Computed values

r2SCAN+rVV10 gives OsAl2(001) [I4/mmm]/InSb(100) [F-43m], coincidence cell 2 an ideal work of separation (W_sep) of 1.47 J/m², a shortest nearest-neighbour distance across the interface of 2.72 Å and an interface dipole barrier of -1.00 eV.

r2SCAN+rVV10 predicts that PbZrO3(100) [Pbam]/In4Se3(010) [Pnnm] has an ideal work of separation (W_sep) of 0.610 J/m², a shortest nearest-neighbour distance across the interface of 2.16 Å and an interface dipole barrier of -1.97 eV.

r2SCAN+rVV10 gives AlAs(110) [F-43m]/Ba2ZnN2(101) [I4/mmm], coincidence cell 3 an ideal work of separation (W_sep) of 0.476 J/m², a shortest nearest-neighbour distance across the interface of 3.48 Å and an interface dipole barrier of 2.69 eV.

r2SCAN+rVV10 gives Nb(100) [Im-3m]/Xe(100) [Fm-3m] (remark: this method failed a lab check: work of separation) an ideal work of separation (W_sep) of 0.193 J/m².

r2SCAN+rVV10 predicts that C(0001) [P63/mmc]/AlN(10-10) [P63mc] (remark: this method failed a lab check: work of separation) has an ideal work of separation (W_sep) of 0.408 J/m².

r2SCAN+rVV10 gives Si3Ge(110) [P-4m2] [diamond structure (100)]/NdOCl(001) [P4/nmm] an ideal work of separation (W_sep) of 0.507 J/m², a shortest nearest-neighbour distance across the interface of 3.03 Å and an interface dipole barrier of -0.378 eV.

r2SCAN+rVV10 predicts that HoTe(100) [Fm-3m]/Zn2SnO4(001) [Imma] [spinel (100)] (remark: this method failed a lab check: work of separation) has an ideal work of separation (W_sep) of 2.62 J/m².

r2SCAN+rVV10 gives AgCu2PS4(010) [Pmn21]/CuGaS2(101) [I-42d], coincidence cell 2 an ideal work of separation (W_sep) of 0.337 J/m², a shortest nearest-neighbour distance across the interface of 2.23 Å and an interface dipole barrier of -0.464 eV.

r2SCAN+rVV10 predicts that SrMg2Sb2(0001) [P-3m1]/GaAs(100) [F-43m], coincidence cell 4 has an ideal work of separation (W_sep) of 0.962 J/m², a shortest nearest-neighbour distance across the interface of 2.56 Å and an interface dipole barrier of -1.05 eV.

r2SCAN+rVV10 predicts that NaErS2(0001) [R-3m]/Ag2BaS2(10-11) [P-3m1], coincidence cell 2 has an ideal work of separation (W_sep) of 0.532 J/m², a shortest nearest-neighbour distance across the interface of 2.56 Å and an interface dipole barrier of -1.72 eV.

r2SCAN+rVV10 predicts that Si2N2O(010) [Cmc21]/Ba2PCl(10-14) [R-3m] has an ideal work of separation (W_sep) of 2.42 J/m², a shortest nearest-neighbour distance across the interface of 2.18 Å and an interface dipole barrier of 1.11 eV.

r2SCAN+rVV10 predicts that Sb2Se3(100) [Pnma]/MoO3(100) [Pnma] has an ideal work of separation (W_sep) of 0.261 J/m², a shortest nearest-neighbour distance across the interface of 2.96 Å and an interface dipole barrier of -1.57 eV.